{"formula": "Cl-saturated (2×1) dimer surface of Si(100), one Cl per dimer atom, after 3.4 nm⁻² of Cl→F exchange", "case": "one impact of a neutral 25 eV Ar atom, incident along the normal, aimed at a point 0.1 Å from the highest Si atom, on a line that passes 0.58 Å from F 1.5 Å above the top and 0.10 Å from Si at the top, slab at 0 K", "xc": "PBEsol on r²SCAN geometries", "remark": "not checked against measurements; one trajectory, not a mean", "post-impact energy of the relaxed slab and all species leaving it, kinetic energy excluded, with respect to the original slab and the isolated projectile [eV]": 3.01}